Computed values

diamond cubic elemental silicon (Fd-3m, #227), indium–silicon complex (In_Si–Si_i), charge 0, spin 1/2, about Cs symmetry, nucleus: Si with 4 Si at 2.36 to 2.37 Å, 4.72 Å from the atom with the most spin / DD-PBE0 on HSE06 geometries (remark: probably depends on the cell's size) / spin-up minus spin-down electron count in the atom's Voronoi cell 0.023 electrons
3C-carborundum (F-43m, #216), vacancy–hydrogen complex (Va_C–H_i), 3C polytype, charge 0, spin 1/2, about C2v symmetry, nucleus: Si with 4 C at 1.89 Å, 3.01 Å from the atom with the most spin, mean of 2 alike / r2SCAN on HSE06 geometries / spin-up minus spin-down electron count in the atom's Voronoi cell 0.017 electrons